Calculated properties

We ran r2SCAN on N on C's site near the interface of nitrided SiO2 on the polar faces of 4H-SiC (3.8 Å inside 4H-SiC at interface 1 with nitrided SiO2 (Si face, (0001))) (remark: one site in one model; shallow levels aren't counted) and found that its lowest-energy charge state throughout the 4H-SiC gap is 1 e.